- Fe2PtPdSi2 (P4mm, #99), Zn on the Fe site (Zn_Fe), substituted fraction x = 1/8: WC density of states within about 0.4 eV of the Fermi level 0.640 states/eV per atom, spin polarisation near the Fermi level -63.28 %, net spin moment of the cell 11.25 μB, largest spin moment on one atom 2.245 μB
- (010) Sc3NiCu2 surface (Cmmm, #65), 6.7 Å slab: r²SCAN work function 3.50 eV
- TiAu8 (I4/mmm, #139): HSE06 volume 17.4 Å³ per atom
- alpha-MgCl2 (R-3m), sheet, 4 layers: rev-vdW-DF2 electron affinity 2.68 eV
- (001) cesium borohydride surface (F-43m, #216), 14.4 Å slab: r2SCAN+rVV10 calculated smallest direct gap 5.809 eV
- Y2ZrZn3 (P-3m1), (10-10) surface, 4.2 Å film: HISS density of states within about 0.2 eV of the Fermi level 0.967 states/eV per atom
- (010) La3PSe2 surface (C2/m, #12), 6.4 Å slab: PET-OMat-S (machine-learned potential) surface energy 1.14 J/m²
- LiZrSe2, film with its surfaces parallel to the (11-20) planes, thickness ~11 Å, Te replacing the outermost Se atoms: HSE06 work function 4.41 eV
- (100) LaPtBN surface (P4/nmm, #129), 7.6 Å slab: r2SCAN+SOC work function 3.01 eV
- Hf3AlN (Cmcm), Pb substituting for Hf (14-fold site), 1 in 18: LDA density of states within about 0.4 eV of the Fermi level 0.556 states/eV per atom
- t-lanthanum niobate, As on the Nb site (As_Nb), As doping level: 12.5%: HSE06 lattice constant a 5.373 Å, lattice constant c 11.66 Å, mean distance from the doped site to its 4 nearest neighbours 1.703 Å, change in volume per atom -0.551 %
- (110) Y3ZnGa2 surface (P4/mmm, #123), 5.0 Å slab: HSE12s work function 3.24 eV
- MnPd2Pt2Zn3 (Pmmm, #47): PBEsol net magnetic moment 0.57 μB per atom
- WMoSSe3, sheet: r²SCAN (remark: doubtful) ionization potential 5.74 eV
- AlB3N3As (Pm, #6), S on the N site (S_N) (site 3 of 3), substituted fraction x = 1/12: vdW-DF-cx density of states within about 0.4 eV of the Fermi level 0.179 states/eV per atom
- Al8P3As2Sb3 (Cm, #8), N on the As site (N_As) (site 1 of 2), substituted fraction x = 1/4: r²SCAN lattice constant a 26.45 Å, lattice constant b 4.022 Å, lattice constant c 6.999 Å, mean distance from the doped site to its 4 nearest neighbours 2.051 Å, change in volume per atom -4.404 %
- (001) Hf2TiN2 surface (C2/m, #12), 11.3 Å slab: PBEsol surface energy 2.48 J/m²
- (100) EuRhSi3 surface (I4mm, #107), 8.3 Å slab: PBEsol surface energy 1.35 J/m²
- Y3Rh2AgIn3 (P31m), neutral Y-on-Rh antisite, 27-atom cell: PBEsol density of states within about 0.4 eV of the Fermi level 0.598 states/eV per atom
- (101) Ti3Nb2Ru5 surface (P4/mmm, #123), 12.0 Å slab: PBEsol calculated band gap 0.00 eV
- RbCuMnTeS (C222_1, #20): PBEsol (remark: not the ground state) net magnetic moment 1.00 μB per atom
- BaLaNO (Pmc2_1, #26), neutral F interstitial (F_i), 32 atoms per supercell, pure elements as reference: r2SCAN+D4 (remark: doubtful: it includes the strain energy of another functional's geometry) formation energy -4.60 eV
- Sn7Ge4Si (P3m1, #156), neutral Sn vacancy defect (Vac_Sn) (site 7 of 7), periodic cell with 36 atoms: r²SCAN mean outward shift of the defect site's first shell of neighbours -0.399 Å, largest shift of a host atom 0.472 Å
- Be2Zn3Se5 (R3m), (11-20) surface, 7.7 Å film: HSE06 calculated band gap 3.34 eV